MACE-MPA-0 (machine-learned potential) predicts that Zn₃PbTe₄ [P6₃mc] has a C11 of 27.66 GPa, a C12 of 32.48 GPa, a C13 of 26.98 GPa, a C33 of 45.33 GPa and a C44 of -10.24 GPa.